[r²SCAN] Pt3CuGe6 (R-3m), +3% uniaxial strain along [0001], other dimensions held: mean density of states in a window of roughly ±0.2 eV centred on EF = 0.334 states/eV per atom, strain-induced change in total energy = 9.968 meV/atom, uniaxial normal stress (compression negative) = 6.014 GPa
[GGA-PBEsol] ordered Mg0.5Zn0.5O (I-42d), (001) plane strained biaxially by +0.75%: lattice strain Δd/d0 of the (001) planes = -1.123 %
[PET-MAD-S 1.6 (machine-learned potential)] hafnium niobium nitride (HfNb3N4) (C2/m): B0 = 274 GPa
[optPBE-vdW] Ni2SiSe4 (Fd-3m): polycrystalline Poisson's ratio ν (Hill average) = 0.390
[PET-OMAD-S (machine-learned potential)] ordered Mg0.25Zn0.75Pt (I4/mmm), (100) plane strained biaxially by -1.2%: strain-induced change in total energy = 2.975 meV/atom, ⟨σ∥⟩ (tension positive) = -2.871 GPa
[vdW-DF2] Pd3Pb4 (R-3m): mean density of states in a window of roughly ±0.2 eV centred on EF = 0.556 states/eV per atom
[r²SCAN] lithium indium manganese selenide (Li2InMnSe4) (P2/m): mean density of states in a window of roughly ±0.2 eV centred on EF = 0.232 states/eV per atom, spin polarization P close to the Fermi level = 99.99 %, highest spin moment of any atom = 4.070 Bohr magnetons
[DFT-LDA] intermetallic YPb3 (Pm-3m) (remark: doubtful): mean density of states in a window of roughly ±0.2 eV centred on EF = 0.523 states/eV per atom, average vF = 6.102 10⁵ m/s